Calculated properties

When L12 Fe3Ge ((001) biaxial strain, ε = +1.6%) is calculated with HSE06, the calculated band gap is 0.00 eV. When Ru2RhAl3 (Cmmm) is calculated with PBEsol, the density of states within about 0.2 eV of the Fermi level is 0.647 states/eV per atom.